First-principles data

At the DFT (LDA) level, GaN (wurtzite), Zn content 16.7% and Hf content 16.7% of cation sites ((0001) film, +2% biaxial strain, one Ga₃₂Zn₈Hf₈N₄₈ SQS) (remark: not checked against measurements) shows a thickness-mode electromechanical coupling coefficient kt² of 15.0 %.
At the scalar-relativistic MP2 level, a free pair of neutral aluminum and niobium atoms (lowest-energy state found, with respect to the isolated atoms) (remark: not checked against measurements; less sure, as one determinant describes the pair poorly) shows an E_int at R = 0.6 Å of 590.8 eV, an E_int at R = 0.7 Å of 357.9 eV, an E_int at R = 1.5 Å of 12.06 eV and an E_int at R = 1.8 Å of 2.341 eV.
According to DFT-HSE06, tantalum diffusing interstitially in Si (path: the lowest for long-range travel, charge +1) (remark: the same calculation in r2SCAN missed its lab check) has an activation volume for migration (positive when the barrier increases with pressure) of 12.6 Å^3, a minimum ∂Em/∂ε_biax over orientations, (001) plane, tensile strain positive of -141 meV/%, a maximum ∂Em/∂ε_biax over orientations, (001) plane, tensile strain positive of -70 meV/%, a (∂Em/∂ε)_min over orientations, uniaxial stress along [110], tension positive of -109 meV/% and a maximum strain derivative of the migration barrier over orientations, uniaxial stress along [110] (tensile strain positive) of 22 meV/%.
At the binary-encounter-Bethe (BEB) theory on Hartree-Fock orbitals with an ωB97M-V threshold level, gaseous SiF4 (name: silicon tetrafluoride) (remark: its ionization threshold is unsure) shows a maximum of the total ionization cross section σ_ion(E) for electron collisions of 5.86 Å².